otavite (cadmium carbonate) in #167
functional: PBE
remark: doubtful: it includes the strain energy of another functional's geometry
formation energy: -1.36 eV/atom
observed: formation enthalpy = -751 kJ/mol (298 K)